Computed values

* ZrSiN2O [#9]: r²SCAN formation energy from the elements -2.04 eV atom⁻¹
* Mo6SiGe [#210], superlattice with 2/2 periodicity: PET-OMat-S (machine-learned potential) formation energy from the elements -0.25 eV atom⁻¹
* PbHgTe2, 2D sheet: r2SCAN+rVV10 (remark: doubtful: it includes the strain energy of another functional's geometry) formation energy from the elements -0.07 eV atom⁻¹
* In2Ga2P2SbAs [#156], superlattice with 2/2 periodicity: GGA-PBEsol formation energy from the elements -0.16 eV atom⁻¹